Calculated properties

Formula & Space group & Method & Result \\
\hline
Heusler TiAlRu2 & Fm-3m & MACE-MPA-0 (machine-learned potential) & polycrystalline longitudinal sound velocity 6.474 km/s; transverse sound velocity v$_t$ of the polycrystalline aggregate 3.599 km/s; Debye temperature from elastic wave velocities 492.2 K \\
Al$_5$InP$_6$ & P3m1, no. 156 & GFN1-xTB (tight binding) & elastic constant C$_{44}$ 28.45 GPa; ν$_H$ 0.304; Vickers hardness (empirical model) 4.748 GPa; polycrystalline longitudinal sound velocity 6.431 km/s; transverse sound velocity v$_t$ of the polycrystalline aggregate 3.413 km/s; Debye temperature from elastic wave velocities 403.3 K \\
Zn$_4$Se$_3$Te & Cm, no. 8 & DFT (LDA) & electron effective mass 0.09 m0 \\
delafossite YCuO2 & R-3m & PBE0 & calculated direct band gap 4.990 eV \\